DFT results

* gaseous BO⁺, singlet, cation of: boron monoxide: ωB97X-D3(BJ) ZPE 0.124 eV, harmonic vibrational frequency 1995 cm⁻¹
* F at the Mo(110)/TiN(111) coincidence interface with N-terminated TiN, Γ = 1/0.98 atoms/nm², 14:13 interface supercell, twisted by 0.8°, TiN lattice strained 0.2% and -2.7%: GGA-PBEsol (remark: the same calculation in r2SCAN missed its lab check; an idealized interface, with no sites tried inside the TiN; the fracture surfaces are metastable) Rice-Wang change in work of separation per solute atom, solute on the Mo fracture surface (negative if embrittling) -3.77 eV
* VSi2 in P6222, off-center Cl on V's site: r2SCAN meta-GGA ΔV_rel, 243-site supercell 11.8 Å³, minimum interatomic distance between the defect atom and Si 2.17 Å, off-center displacement of the Cl defect atom 0.89 Å, Bader charge on the Cl point-defect atom -1.02 e
* CsCl-type IrAl(110) with one surface Al vacancy per cell, 101 Å² surface cell: r2SCAN + Boltzmann transport (remark: this method missed its lab check on pure metals; a wider cell would probably scatter more) 1 − p, with p the Fuchs specularity parameter (0 for specular reflection) 0.362, (ρ_film − ρ0)·t/2 for a thick film with two identical surfaces, averaged over current directions 15.71 μΩ cm nm, thickness-normalised excess resistivity Δρ·d for one surface of a thick film, current in the [001] direction 9.42 μΩ cm nm, thickness-normalised excess resistivity Δρ·d for one surface of a thick film, current in the [1-10] direction 21.80 μΩ cm nm, diffuse-scattering cross-section of a single defect 11.5 Å², rise in ρd above the clean-surface value, normalised to one defect per nm² 5.01 μΩ cm nm
* beta-silicon carbide, Al dopant on a C site (Al_C), q = +1, 2 unpaired spins: GGA-PBEsol (remark: rough, as its electronic state depends on the k-points; sensitive to a small gap between the defect's levels) spring constant along the Al–Si axis for each of the 3 nearest Si atoms 12.3 eV/Å², Al–Si stretching force constant for the 4th nearest Si atom 12.0 eV/Å²
* ReO3-type titanium trifluoride: RPBE//rev-vdW-DF2 (remark: not checked against measurements; open d shells are described poorly without a U) enthalpy of formation at 298 K from solid Ti and F2 gas at 1 bar (harmonic approximation) -3.236 eV per atom
* amorphous InGaZnO4, O atom (neighbours Ga at 1.92 Å (which has 4 O), Zn at 1.98 Å (5 O), In at 2.23 Å (5 O), In at 2.35 Å (5 O); 2.49 Å from the defect) at interstitial H (charge -1; as H on metal; nearest metals In at 1.9 Å, Ga at 2.0 Å, Zn at 2.6 Å, Ga at 3.1 Å and Zn at 3.4 Å): LAK ΔSCF on r2SCAN geometries (remark: not checked against measurements; a learned potential made the glass; usually not the lowest form at this charge; without the cell's charged background, about 0.2 eV higher per unit of positive charge) ΔBE(O 1s) relative to the O mean in the defect-free film -0.46 eV
* tetragonal (P42/nmc) Hf0.5Zr0.5O2 with Gd on 6.25% of the cation sites and F on 3.12% of the anion sites, stress-free, one quasi-random Hf15Zr15Gd2O62F2 cell: r2SCAN+rVV10 average effective coordination number of O 3.3, mean bond length at O sites 2.151 Å, average effective coordination number of F 2.6, mean bond length at F sites 2.192 Å